Q: What does rev-vdW-DF2//r2SCAN+rVV10 give for the removal of one surface atom as Ge(g) on dimerized Ge(100)-(2×1) surface with one H per dimer atom, after 12.5 O/nm² are adsorbed (1.28 nm^2 surface supercell) (remark: not checked against measurements; a rebuilt layer, which a real surface needn't reach; an upper bound)?
A: The energy required for removal at the least strongly held site found, any ligands being taken from the surface is 5.66 eV.

Q: What does HISS give for a vacant Ga site near the interface of an amorphous Al₂O₃ overlayer on amorphous InGaZnO₄ (distance from interface 1 into the amorphous InGaZnO₄: 2.2 Å) (remark: one site in one model; shallow levels aren't counted; includes a wider rearrangement of the stack)?
A: The stable charge state at the VBM of amorphous InGaZnO₄ is 3 e and the stable charge state at the CBM of amorphous InGaZnO₄ is -3 e.

Task: estimate the HSE06 on r2SCAN geometries result for a Ga atom (bonded to 4 O; 2.61 Å from the defect) at interstitial H (charge -1; as H on metal; nearest metals Ga at 1.5 Å, Ga at 2.6 Å, Ga at 2.6 Å, In at 2.9 Å and Zn at 3.2 Å) in amorphous In-Ga-Zn-O (In:Ga:Zn = 1:4:1) (remark: such values missed their lab check; a learned potential made the glass; usually not the lowest form at this charge; includes a lasting rearrangement of the glass).
Answer: NQCC C_Q for Ga-71 15.0 MHz

Task: estimate the r2SCAN+rVV10 result for a surface Rh atom (bonded to 9 Rh, and to C of the adsorbate; 0.1 Å above the adsorbate-free surface's top heavy atom; one of 2 alike) beside intact adsorbed HfCp(NMe2)3 on clean Rh(111) surface (adsorption density 1.01 nm⁻²) (remark: partly dissociated, with a bond stretched by over 18%).
Answer: Rh-Rh bond length (min) 2.66 angstrom, maximum Rh–Rh bond length 2.76 angstrom and Rh–C(ads) bond length 2.19 angstrom

Q: What does HSE06 ΔSCF on r2SCAN geometries give for the O atom (of those within 4 Å) whose 1s level changes most at an O vacancy holding one H (charge +1) in amorphous In-Ga-Zn oxide (In:Ga:Zn = 2:1:3) (remark: not checked against measurements; a learned potential made the glass; some sites include a lasting rearrangement of the glass)?
A: The site-to-site variation (1σ) in the O 1s core-level shift across 21 sites is 0.40 eV.

Task: estimate the transition-state theory on ωB97M-V//r2SCAN+rVV10 result for the ligand transfer F* + GeCl4 → Cl* + GeFCl3, which hands Cl to a top Si atom (originally bonded to 3 O and 1 F) on am-SiO₂ with 4.1 F per nm² of surface (1.45 nm^2 surface supercell) (remark: r2SCAN+rVV10 missed its lab check on barriers; one patch of a glass that a learned potential made; the surface is metastable, as it has a lower form).
Answer: log10 of the reaction rate per free site (s⁻¹) from the gas at 1 Torr and 150 °C -18.4, log10 of the reaction rate per free site (s⁻¹) from the gas at 1 Torr and 250 °C -14.7, log10 of the reaction rate per free site (s⁻¹) from the gas at 1 Torr and 350 °C -12.2, log10 of the rate coefficient in s⁻¹ for crossing the activation barrier from the adsorbed state, 150 °C -13.4, log10 of the rate coefficient in s⁻¹ for crossing the activation barrier from the adsorbed state, 250 °C -8.6 and log10 of the rate coefficient in s⁻¹ for crossing the activation barrier from the adsorbed state, 350 °C -5.3

Q: What does r2SCAN meta-GGA give for W replacing Ni at the coincidence interface between NiAl(110) and Ru(0001) (0.93 nm² of interface per solute atom, supercell with 8:15 surface cells, rotation angle 30°, in-plane strains in Ru of -0.2% and -2.2%) (remark: not checked against measurements; an idealized interface, with no sites tried inside the Ru)?
A: The ΔE_seg for the lowest-energy segregation site, bulk NiAl substitutional reference (negative = attractive) is -0.95 eV.

Task: estimate the DD-RSH-CAM result for interstitial Ag in GaAl3P4 (P-43m) (an ordered alloy) (remark: a lower state may be missing; less sure for a partly filled d or f shell; this method missed its lab check).
Answer: ε(+/-) − E_v 2.14 eV and E_c − ε(+/-) 0.32 eV

Q: What does r2SCAN+rVV10 give for a loss peak (mostly the antisymmetric deformation of CH3 bonded to Si) in the infrared difference spectrum (after less before, reacting groups only, field normal to the surface, 20 cm-1 line width) of the step O-SiMe3* + TiCl4 → O-TiCl3* + SiMe3Cl (earlier: SiMe3(NMe2) binds at O-H and loses NMe2 as HNMe2) on hydroxyl-covered (0001) face of alpha-Al₂O₃ with 15.3 bridged OH groups/nm² (supercell cross-section 1.4 nm²) (remark: not checked against measurements; the product may have lower forms)?
A: The IR intensity loss per cell (equivalent single line of the same peak height) is 9.1 km/mol.

Q: What does RPBE on r2SCAN+rVV10 geometries give for a short-circuited Mo(110)/wurtzite Al₀.₆₇Sc₀.₃₃N(0001)/Mo(110) capacitor (8 cation planes thick, ordered alloy with zigzag chains of the rarer cation, bcc Mo strained to fit the film, abrupt single-domain model, with 1/3 N removed for each outermost cation at its top interface, polarized toward the top interface) (remark: not checked against measurements)?
A: The out-of-plane electric field E_film (negative if opposed to the polarization P) is -0.2 MV/cm.

Q: What does ωB97M(2) with measured sublimation enthalpies give for the reaction Co(tmeda)Cl2(g) + 2/3 BH3(g) → Co(s) + CH3N(CH3)CHCHN(CH3)CH3(g) + 2/3 BCl3(g) + 2 H2(g) (tmeda: tetramethylethylenediamine) (remark: the same calculation in ωB97M-V missed its lab check)?
A: The ΔH_r at 298 K is 1.09 eV.

Task: estimate the HSE06 ΔSCF on r2SCAN+rVV10 geometries result for a Si atom (bonded to N and 3 C) of intact adsorbed SiMe3(NMe2) on bare anatase TiO2(101) (coverage 0.86 per nm²) (remark: its lab check passed, but had no case like this).
Answer: E_B(Si 2p3/2) (adsorbate-free surface E_vac = 0, calibrated to one experimental line) 106.20 eV

Task: estimate the HSE06 hybrid DFT result for the Sb_In defect in ordered In₀.₅Al₀.₅P (P4̄m2).
Answer: nearest-neighbour distance d_NN of Sb (neighbour: P), charge -1 2.58 angstrom and Sb displacement from the ideal lattice site, charge state -1 0.71 angstrom

Q: What does HSE06 hybrid DFT give for the (Mg_Ga–Zn_Ga) defect complex in wurtzite gallium nitride (charge 0, spin 1, about Cs symmetry, nucleus: Ga with 4 N at 1.94 to 1.95 Å, 4.91 Å from the atom with the most spin, mean of 2 alike) (remark: probably depends on the cell's size; the isotropic part lacks core polarization)?
A: The principal value of A(⁶⁹Ga) closest to zero is -20.2 MHz, the ⁶⁹Ga A-tensor eigenvalue of intermediate magnitude is -22.9 MHz and the principal value of A(⁶⁹Ga) with the greatest magnitude is -23.6 MHz.

Task: estimate the LDA on r2SCAN+rVV10 geometries result for a free-standing ZrO₂ slab (parent phase: monoclinic P21/c, orientation: (1̄11), cation layers: 6) (no surface passivation, Be incorporated on Zr sites of the second cation layer from the top, 1 per 44 Å² cell along with 1 oxygen vacancy) (remark: the same calculation in r2SCAN+rVV10 missed its lab check; includes a lasting rearrangement of the host; includes a move of the O vacancy to the surface).
Answer: energy change on moving Be from the film's middle to the site, negative if favorable -0.860 eV per Be

Q: What does r2SCAN meta-GGA give for an interstitial N₂ molecule in a-InZnO with In:Zn = 1:5 (charge 0, as an N2 molecule, with N bonded to no metal, and N bonded to Zn at 2.23 Å) (remark: a learned potential made the glass)?
A: The d_N–N is 1.096 angstrom, the highest defect-mode frequency in the harmonic, fixed-host approximation is 2353 1/cm and the mean QTAIM charge of those N atoms is -0.05 e.

Task: estimate the rev-vdW-DF2 result for splitting of CHCCHCHCO* into co-products CHCHCCH* and CO* on the (111) face of platinum (remark: this method missed its lab check).
Answer: activation barrier relative to the adsorbed reactant 0.70 eV

Task: estimate the r2SCAN with HSE06 band edges result for interstitial Cl in YAG (Y3Al5O12) (Ia-3d) (remark: a lower state may be missing; the guest may have taken a host atom's site).
Answer: ZPL energy for hole capture by the -1 charge state 3.35 eV, relaxation energy for hole capture in charge state -1 1.89 eV and full width at half maximum of the emission band at 300 K for hole capture at charge -1 0.81 eV

Task: estimate the HISS result for a single arsenic vacancy near the interface of fully strained In₀.₅Ga₀.₅P on (001)-oriented GaAs (2.1 Å into the GaAs from interface 1, at a site bonded to 4 Ga, Fermi level at the VBM of GaAs, against grey As) (remark: one site in one model; the defect moves or rebonds away from this site; not converged with the cell's size; not checked against measurements).
Answer: defect formation energy in charge state -3 7.58 eV

Task: estimate the r2SCAN meta-GGA result for an O atom (bonded to 1 In, 2 Ga and 1 Zn; 3.91 Å from the defect) at an O vacancy with one H 3.2 Å away (charge -1; as H on metal; the missing O was bonded to 2 In, 1 Ga and 1 Zn; the metals nearest to the vacant site are Ga at 1.5 Å, In at 1.9 Å, In at 2.1 Å, Ga at 3.7 Å and In at 3.8 Å) in amorphous In-Ga-Zn-O (In:Ga:Zn = 4:1:1) (remark: such values missed their lab check; a learned potential made the glass; it may ionize in a larger cell; metals trap two of the electrons, and in HSE06 such forms are almost never as stable as charge +1; includes a lasting rearrangement of the glass).
Answer: ¹⁷O quadrupolar coupling constant C_Q 2.51 MHz and η (EFG) 0.45

Task: estimate the r2SCAN meta-GGA result for an O atom (bonded to 3 Ga; 3.70 Å from the defect) (the higher in shift of 2 such) at an O vacancy holding one H (charge -1; as H on metal; the missing O was bonded to 4 Ga; nearest metals Ga at 1.4 Å, Ga at 1.8 Å, Ga at 2.3 Å, Ga at 2.5 Å and Ga at 3.3 Å) in a-In-Ga-O (cation ratio In:Ga = 1:5) (remark: not checked against measurements; a learned potential made the glass; it may ionize in a larger cell; metals trap two of the electrons, and in HSE06 such forms are almost never as stable as charge +1; without the cell's charged background, about 0.2 eV higher per unit of positive charge; with the core hole its sign may differ).
Answer: initial-state ΔBE(O 1s) vs. the O mean in the defect-free film 0.79 eV and initial-state O 1s core-level binding energy shift relative to the same atom in the defect-free structure -0.08 eV

Q: What does DFT-LDA give for an antiparallel bilayer of H-WTe2 on GaS sliding from AbbA BaB to AbbA CbC stacking (sites lettered from the bottom, anions in capitals, strained to a common lattice) (remark: not checked against measurements)?
A: The peak interlayer shear stress (out of AbbA BaB stacking) is 532 MPa.

Task: estimate the ωB97X-D3(BJ) result for the transition state of the gas-phase reaction Ru(dmpd)2 + Si(NH2)4 → Ru(dmpd)(NH2) + Si(NH2)3(CH(C(CH2)(CH3))2) (singlet path; second reactant: a molecular model of an amino group; surface modeled: silicon nitride; dmpd: 2,4-dimethylpentadienyl) (remark: another of the model's groups binds in the highest saddle, which may lie too low).
Answer: r_Si–C (forming bond) 2.56 angstrom and Mayer bond index for the forming Si-C bond 0.35

Task: estimate the DFT (PBEsol) result for the band of the antisymmetric N-H stretch of NH2 bonded to Si (2 modes per cell) at the reacting site before the step N-H* + Hf(NEtMe)4 → N-Hf(NEtMe)3* + HNEtMe on Si(100)-2×1 saturated with one NH₂ and one H per dimer (NH₂ groups aligned on one side of the row) (supercell cross-section 1.2 nm²).
Answer: harmonic vibrational frequency (intensity-weighted average) 3485 1/cm